r2SCAN+rVV10 gives the (100) surface of Rb2CrCl4 (space group I4/mmm) (7.4 Å film) a magnetization M of 0.57 μB per atom.
PBEsol gives O substituting for N (site 3 of 6) in ScAl2B3N6 (space group Cm) (8.33% O) a total spin moment per cell of 0.999 μB and a largest atomic spin magnetic moment of 0.141 μB.
HSE06 predicts that tetragonal CoCuSn₄ (space group P4/mmm) has a computed band gap of 0.00 eV.
r²SCAN gives tin incorporated on the phosphorus sublattice (site 5 of 6) in trigonal InGa₄BP₆ (space group P3m1) (substituted fraction x = 1/24) a computed energy of the lowest unoccupied state relative to the highest occupied state of 0.000 eV.
rVV10 predicts that tetragonal SrMg₆Ge₂ (space group P4/mmm) has a N(E) within ~0.4 eV of EF of 0.357 states/eV per atom.
r²SCAN gives tetragonal ordered Ta₀.₅Nb₀.₅Ru₃ (space group P4/mmm) a ρ_calc of 12.60 g/cm³, a mean distance to the closest neighbouring atom of 2.733 Å, an avg. distance from Nb to its 12 NNs of 2.740 Å and an avg. distance from Ta to its 12 NNs of 2.735 Å.
optB86b-vdW gives gallium incorporated on the aluminum sublattice (next to 2 Co and 6 Ru) in orthorhombic Ru₂CoAl₃ (space group Fmmm) (substituted fraction x = 1/12) (remark: doubtful: it includes the strain energy of another functional's geometry) a substitutional energy of 0.66 eV.
HSE06 predicts that tetragonal CePdAl₃(1 0 0) surface (4.3 Å slab) has a vacuum work function of 4.15 eV.
MS0 predicts that tetragonal YIr₄Ga₆ (space group I4̄2m) (remark: doubtful: it includes the strain energy of another functional's geometry) has a formation energy from the elements of -0.53 eV/atom.
PBEsol+D3 predicts that monoclinic Cd₂Zn₃Se₂Te₃ (space group Cm) has an effective mass of electrons of 0.07 m_e.
N12 predicts that nickel incorporated on the silver sublattice in rhombohedral AgTaCl₆ (space group R3̄) (substituted fraction x = 1/4) has a total spin moment per cell of 1 μB and a largest atomic spin magnetic moment of 1.095 μB.
SCAN gives KMgSbBr6 (space group P312) a formation energy from the elements of -1.42 eV/atom.
r²SCAN gives orthorhombic YSc₂AlN₄ (space group Cmmm) an a-axis length of 6.334 Å, a unit-cell parameter b of 9.069 Å and a c of 3.179 Å.
PBEsol predicts that cubic CoSe₂ has a N(E) within ~0.4 eV of EF of 0.714 states/eV per atom.
r²SCAN predicts that Ti2Ni2Sn (space group P42/mnm) has an average volume per atom of 14.7 Å³ per atom.
HSE06 gives monoclinic MgPbSe₂(1 0 0) surface (space group C2/m) (10.1 Å slab) a computed direct band gap of 1.112 eV.
HSE06 gives hexagonal Ni₆Ge₂Si (space group P6̄2m) a N(E) within ~0.2 eV of EF of 0.235 states/eV per atom.
PBEsol predicts that cubic RuCoGaGe(1 1 0) surface (space group F4̄3m) (8.3 Å slab) has a surface energy γ of 1.38 J m⁻².
HSE06+D3 predicts that HfZrS4 (space group P2/m) has an average volume per atom of 23.5 Å³ per atom.
r²SCAN gives orthorhombic Ta₈Pt (space group Fmmm) a N(E) within ~0.2 eV of EF of 0.832 states/eV per atom.
PET-OMat-S (machine-learned potential) predicts that rhombohedral CuGeAsSe (space group R3m) has a formation energy from the elements of -0.15 eV/atom.
LDA predicts that monoclinic Rb₂Li₂PbO₄(0 1 0) surface (space group C2/m) (6.9 Å slab) has an electron affinity χ of 3.56 eV.
r²SCAN predicts that trigonal Ga₃N₂P(101̄0) surface (space group P31m) (15.3 Å slab) has a mean distance to the closest neighbouring atom of 2.000 Å, a slab thickness d between the centres of the outermost atoms of 14.73 Å and a minimum atomic pair distance r_min of 1.859 Å.
M06-SX predicts that Hg2Zn3S5 (space group Cm) has a computed band gap of 1.81 eV.